HSE06 predicts that a neutral strontium-site vacancy (8-fold site) in Sr₅Si₂As (I4/mcm) (relative to the pure elements, supercell of 32 atoms) (remark: doubtful: it includes the strain energy of another functional's geometry) has a defect formation energy of 1.23 eV.
r2SCAN+D3(BJ)-ATM gives a neutral N vacancy (site 2 of 4) in ScIn6GaN8 (C2/m) (32-atom cell, from the pure elements) (remark: doubtful: it includes the strain energy of another functional's geometry) a defect formation energy of 2.04 eV.
HSE06 gives neutral antisite zirconium on the copper sublattice in ZrNi₄Cu (F4̄3m) (relative to the pure elements, supercell of 24 atoms) (remark: doubtful: it includes the strain energy of another functional's geometry) a defect formation energy of -0.23 eV.
PET-OMat-S (machine-learned potential) predicts that neutral antisite rhodium on the niobium sublattice (next to 2 Nb, 2 Rh and 4 Ta) in Ta₂Nb₅Rh (I4/mmm) (relative to the pure elements, supercell of 32 atoms) has a defect formation energy of -0.45 eV.
BEEF-vdW predicts that a neutral nitrogen interstitial in Sr₃LaFe₄O₁₂ (Im3̄m) (relative to the pure elements, supercell of 40 atoms) (remark: doubtful: it includes the strain energy of another functional's geometry) has a defect formation energy of 6.05 eV.
MACE-MPA-0 (machine-learned potential) gives a neutral phosphorus-site vacancy (9-fold site) in YRu₆P₄ (P6̄m2) (relative to the pure elements, supercell of 33 atoms) a defect formation energy of 4.48 eV.
r2SCAN+D3(BJ) gives a neutral oxygen interstitial in Sb₄Se₃ (R3̄m) (Se-rich limit, 28-atom supercell) a defect formation energy of -1.01 eV.
HSE06 gives a neutral aluminum-site vacancy (next to 2 As and 2 Sb) in In₄Al₄As₃Sb₅ (Fmm2) (relative to the pure elements, supercell of 32 atoms) (remark: doubtful: it includes the strain energy of another functional's geometry) a defect formation energy of 3.63 eV.